Calculated properties

With ωB97M-V//r2SCAN+rVV10, we obtain for the reaction Mo(CO)6 → Mo(CO)5* + CO at a full inhibitor layer of butanoic acid (bound by nPrCOOH + OH* → C4H7O2* + H2O; 3.4 per nm²) on amorphous SiO2 with 4.1 OH per 100 Å² of surface (1.45 nm² surface unit cell) (remark: not checked against measurements; one patch of a glass that a learned potential made; the slab has a lower form) a transition-state energy (relative to the separated reactants) of 0.73 eV, an activation barrier (from the adsorbed state) of 1.32 eV, a shift of the transition-state energy by the inhibitor (inhibited less uninhibited surface, each at its best site) of 0.51 eV, a reaction energy (from the separated reactants to the adsorbed products) of 0.23 eV and a reaction energy (from the separated reactants to the separated products) of 0.54 eV.

Calculations on the aniline/Ti(0001) adsorption system with a clean substrate surface (adsorbed without dissociation, 0.84/nm²) with r2SCAN+rVV10 (remark: the slab's magnetism is unchecked; the slab's magnetism is probably much exaggerated; some Bader basins are ill defined) yield a net Bader charge on the adsorbate of -3.08 e.

Calculations on the sulfur–cobalt neutral-atom pair in isolation (lowest state found, φ defined by V(r) = (Z_1Z_2e²/4πε_0r)φ(r)) with scalar-relativistic r2SCAN (remark: not checked against measurements; r2SCAN's free Co atom has a configuration that isn't the lowest in CCSD(T)) yield a screening function (0.8 Å apart) of 0.0197, a screening function (0.9 Å apart) of 0.0128, a screening function (1 Å apart) of 0.00853, a screening function (1.1 Å apart) of 0.00570, a screening function (1.2 Å apart) of 0.00373 and a screening function (1.3 Å apart) of 0.00226.

Calculations on SiMe2(NMe2)2 adsorbed on bare TiN(100) (coverage 0.86 per nm², intact) with rev-vdW-DF2 yield a shortest bond from adsorbate N to surface Ti of 2.53 Å.

Calculations on the aqueous conversion of [Ge(H2O)4]²⁺ (distorted seesaw, singlet) to [Ge(H2O)3]²⁺ (trigonal pyramidal, singlet) (water gained or lost referenced to the liquid) with r2SCAN-D4/SMD//B3LYP-D4 with no outer waters (remark: not checked against measurements) yield a standard Gibbs energy change at 25 °C of 10.9 kJ/mol.

With RPBE//rev-vdW-DF2, we obtain for MoCl5* → MoCl4* + Cl* on Mo(110) precovered with 8.0 Cl/nm² (1.12 nm² surface supercell) (remark: the layer rearranges into a higher form than its reference, and a lower one may exist; an adsorbed state may be short-lived; the barrier may be too high, as the path starts above the reactants' lowest state; the barrier may be too low, as DFT didn't follow the whole path; the top lies below the separated reactants or products) a reverse activation barrier from the separately adsorbed products of -0.55 eV.

Calculations on tetragonal (P42/nmc) ZrO2 with Al on 6.25% of the cation sites and compensating vacancies on 1.56% of the O sites (clamped to the polar phase's (111) plane at +1% biaxial strain, in its own lowest orientation, one quasi-random Zr30Al2O63 cell) with r2SCAN+rVV10 yield a mean Bader charge of Al of 2.58 e, a mean Bader charge of Zr of 2.69 e and a mean Bader charge of O of -1.36 e.

With r2SCAN+rVV10//PBE0-D3(BJ), we obtain for the gas-phase reaction Si(CH3)3(OC(CH3)(CHC(CH3)(O))) → Si(CH3)(OC(CH3)(CHC(CH3)(O))) + C2H6 (remark: not checked against measurements) a reaction enthalpy at 298 K of 150.1 kJ/mol.

With ωB97M-V//ωB97X-D3(BJ), we obtain for dissociative electron ionisation of an isolated As(O)H2 molecule giving neutral As(O)H, H⁺ and 2 outgoing electrons (remark: not checked against measurements) a thermochemical threshold energy at 0 K of 15.09 eV.

Calculations on the reaction O-H* + Mo(NMe2)4 → O-Mo(NMe2)3* + HNMe2 (Mo(NMe2)4 = tetrakis(dimethylamido)molybdenum) at a full inhibitor layer of aniline (bound by aniline + OH* → C6H6N* + H2O; 4.5 per nm²), less one molecule per cell, on amorphous Al2O3 with 7.2 OH per 100 Å² of surface (surface cell area 1.11 nm², p = 10 Pa) with transition-state theory on optB88-vdW//r2SCAN+rVV10 (remark: not checked against measurements; from a constrained structure, not a true saddle; one patch of a glass that a learned potential made; the slab has a lower form; with estimated vibrations) yield a log10 of the rate constant of the reaction from the adsorbed state in s⁻¹ (250 °C) of -40.4.

With scalar-relativistic r2SCAN, we obtain for the magnesium–hafnium neutral-atom pair in isolation (lowest state found, φ defined by V(r) = (Z_1Z_2e²/4πε_0r)φ(r)) (remark: not checked against measurements) a screening function (0.6 Å apart) of 0.0329, a screening function (0.7 Å apart) of 0.0221 and a screening function (0.8 Å apart) of 0.0157.

Calculations on a Zn atom (bonded to 4 O; 3.64 Å from the defect) at an O vacancy holding one H (charge -1; as H on metal; the missing O was bonded to 3 Ga; nearest metals Ga at 1.3 Å, Ga at 2.0 Å, Ga at 2.4 Å, Ga at 3.0 Å and Ga at 3.5 Å) in Ga-Zn-O in the amorphous phase (Ga:Zn at. ratio 5:1) with r²SCAN (remark: such values missed their lab check; a learned potential made the glass; metals trap two of the electrons, and in HSE06 such forms are almost never as stable as charge +1) yield a quadrupole coupling C_Q of ⁶⁷Zn of 38.2 MHz and a field-gradient asymmetry η of 0.58.

With harmonic transition-state theory on r2SCAN+rVV10//rev-vdW-DF2, we obtain for the reaction CH3C(C)O* → CH3CC* + O* on Si-terminated MnP-type RhSi(011) (axes b < a < c) (remark: the same calculation in rev-vdW-DF2 missed its lab check on barriers) a log10 of the forward rate constant in s⁻¹ (200 °C) of -3.4, a log10 of the forward rate constant in s⁻¹ (300 °C) of -0.4, a log10 of the forward rate constant in s⁻¹ (400 °C) of 1.8 and a log10 of the backward rate constant in s⁻¹ (300 °C, per site at unit coverages) of 5.5.

With scalar-relativistic Hartree-Fock, we obtain for an isolated pair of neutral Ti and Rh atoms (lowest electronic state found, head-on collision, by centre-of-mass energy) (remark: not checked against measurements) a distance of closest approach (at 3000 eV) of 0.4075 Å.

With optB88-vdW//rev-vdW-DF2, we obtain for the reaction SiF2I2* → SiF2I* + I* on Si-terminated tetragonal MoSi2(112) (remark: the same calculation in rev-vdW-DF2 missed its lab check) an activation barrier from the adsorbed reactant of 0.23 eV and an energy of the transition state relative to the gas-phase reactant of -0.43 eV.

Calculations on the loss of H⁺ from the neutral complex [NbO(C2O4)(OH)(H2O)2] to give [NbO(C2O4)(OH)2(H2O)]⁻ in water (ligand, in any protonation state: oxalate) with r2SCAN-D4/SMD//B3LYP-D4 with 12 explicit outer waters (remark: the same calculation in ωB97M-V/SMD missed its lab check; the method's mean absolute error on like measurements is 2.6 log units) yield a pKa at 25 °C of -0.8.

Calculations on an O atom (bonded to 2 In, 1 Ga and 1 Zn at 1.98 to 2.15 Å) in amorphous multicomponent oxide with In, Ga and Zn cations in a mole ratio of 4:1:1 (pristine, quenched model 4) with r²SCAN (remark: such values missed their lab check; a learned potential made the glass) yield a quadrupole coupling C_Q of ¹⁷O of -2.81 MHz and a field-gradient asymmetry η of 0.62.

With r2SCAN+rVV10, we obtain for one Co atom on free-standing graphene with a divacancy rebuilt as three pentagons and three heptagons (at the transition state for passing through) a distance from the sheet's mid-plane of 0.07 Å, a Bader charge of Co of 0.68 e, a shortest Co-C distance of 1.70 Å and a deformation energy of the sheet of 5.95 eV.

Calculations on epitaxial Nb strained to the in-plane lattice of Ag(100) with RPBE (remark: the same calculation in r2SCAN+rVV10 missed its lab check on wetting; a layer relaxed to another structure in this method) yield an energy per atom to add monolayer 2 from the unstrained bulk metal of -0.32 eV and an energy per atom to add monolayer 3 from the unstrained bulk metal of 0.32 eV.

Calculations on O_Ti in Ti5Si3(0001) (Si/Ti-terminated, site depth 0.2 Å) (O moves off-site on relaxation) with BEEF-vdW on rescaled rev-vdW-DF2 geometries (remark: the same calculation in rev-vdW-DF2 missed its lab check on pure metals; reference state: metastable, as the impurity lies lower away from the site) yield a segregation energy (from the like site 5.1 Å deep, negative if this site is favored) of -1.74 eV.

With LAK on r2SCAN geometries, we obtain for a Ga atom (bonded to 4 O; 2.68 Å from the defect) at interstitial H (charge -1; as a hydroxyl; nearest metals Ga at 2.4 Å, Zn at 2.4 Å, Ga at 2.7 Å, Ga at 2.8 Å and Ga at 2.8 Å) in Ga-Zn-O in the amorphous phase (Ga:Zn at. ratio 1:1) (remark: such values missed their lab check; a learned potential made the glass; metals trap two of the electrons, and in HSE06 such forms are almost never as stable as charge +1; includes a lasting rearrangement of the glass) a quadrupole coupling C_Q of ⁷¹Ga of 7.4 MHz.

With scalar-relativistic LDA, we obtain for the magnesium–titanium neutral-atom pair in isolation (lowest state found, impact parameter b = 0, vs. Ecm) (remark: not checked against measurements) a distance of closest approach (at 1 eV) of 2.002 Å, a distance of closest approach (at 3 eV) of 1.786 Å, a distance of closest approach (at 10 eV) of 1.465 Å, a distance of closest approach (at 30 eV) of 1.181 Å, a distance of closest approach (at 100 eV) of 0.896 Å and a distance of closest approach (at 300 eV) of 0.625 Å.

Calculations on the reaction Hf(MeCp)2Me(OMe) → Hf(MeCp)2(OMe)* + Me* (Hf(MeCp)2Me(OMe) = methoxo(methyl)bis(methylcyclopentadienyl)hafnium) at a full inhibitor layer of ethanol (bound by EtOH → C2H5O* + ½ H2; 6.7 per nm²), less one molecule per cell, on bare tungsten(110) (1.48 nm² surface unit cell) with r2SCAN+rVV10 (remark: not checked against measurements; an unconfirmed saddle; the reference layer relaxed to a lower form) yield a transition-state energy (relative to the separated reactants) of 1.53 eV, an activation barrier (from the adsorbed state) of 2.25 eV and a shift of the transition-state energy by the inhibitor (inhibited less uninhibited surface, each at its best site) of 4.62 eV.

With optB88-vdW//rev-vdW-DF2, we obtain for CoP3 skutterudite (remark: not checked against measurements) a formation energy (from solid Co and black phosphorus) of -0.5 eV/atom.

With LAK on r2SCAN geometries, we obtain for a Ga atom (bonded to 4 O; 3.68 Å from the defect) at interstitial H (charge +1; as a hydroxyl; nearest metals Zn at 2.4 Å, Zn at 2.5 Å, Zn at 2.7 Å, Ga at 3.1 Å and Ga at 3.1 Å) in amorphous multicomponent oxide with In, Ga and Zn cations in a mole ratio of 1:2:1 (remark: such values missed their lab check; a learned potential made the glass) a quadrupole coupling C_Q of ⁷¹Ga of 9.2 MHz.

With r2SCAN+rVV10, we obtain for one Cd atom on free-standing pristine monolayer 1H-MoSe2 (where it lands) a Bader charge of Cd of 0.09 e, a Hirshfeld moment of Cd of 0.00 μB, a net spin moment of 0 μB and a shortest Cd-Se distance of 3.45 Å.

Calculations on the gas-phase ion-pair formation e⁻ + TiPhCl3 → TiCl3⁻ + Ph⁺ + e⁻ with ωB97M-V//ωB97X-D3(BJ) (remark: not checked against measurements; far from the other functionals) yield a thermochemical threshold energy at 0 K of 8.39 eV.

With r²SCAN, we obtain for interstitial La in 4H-SiC in P63mc (in the lowest form on its migration path) (remark: not checked against measurements) a relaxation volume (charge +3, Fermi level at the valence band top) of 27.0 Å³ and a relaxation volume (charge +3, Fermi level at the conduction band bottom) of 28.1 Å³.

Calculations on CCHC(C)CH(C)O/Ru(10-11) with RPBE//rev-vdW-DF2 (remark: the same calculation in rev-vdW-DF2 missed its lab check) yield a formation energy (against CH4(g), H2O(g) and H2(g)) of 8.71 eV.

With DD-PBE0 on HSE06 geometries, we obtain for a Co interstitial neighboring a Ge substitutional in diamond cubic Si in Fd-3m (charge +1, spin 1, about C2v symmetry, nucleus: Co with 9 Si at 2.42 to 2.75 Å and 1 Ge at 2.77 Å, part of the defect and with the most spin) (remark: transition-metal guests' couplings missed their lab check; the orbital term is left out, and may be large) an isotropic ⁵⁹Co hyperfine coupling a of -108 MHz and an axial ⁵⁹Co hyperfine coupling b (A∥ = a + 2b) of 0.99 MHz.

With r2SCAN-D4//ωB97X-D3(BJ), we obtain for gaseous MnI(CO) (name: carbonyliodomanganese) (remark: not checked against measurements; probably a little low, as the bonds to iodine come out too short) an anion vertical detachment energy of 1.82 eV.

Calculations on InGaZnO4 in the R3m structure with 25% Sc occupancy of the Ga positions (dopant density 3.1×10²¹ cm⁻³) (Ga/Zn layer-ordered crystal, periodic neutral dopants, pristine r2SCAN cell, no SOC) with HSE06 on r2SCAN geometries (remark: not checked against measurements) yield a dopant scattering potential for electrons (rms matrix element times cell volume, between states 1.12 Å⁻¹ apart and 2.69 eV from the band edge) of 56 eV Å³.